First-principles data

Formula, Space group, Functional, Remark, Pb2Cd2SeTe3–Sn2Cd2SeTe3 mixing energy (Pm endmembers as reference) [meV/atom]
SnPbCd2SeTe3, "Pm, no. 6", DFT-LDA, doubtful: it includes the strain energy of another functional's geometry, -1.946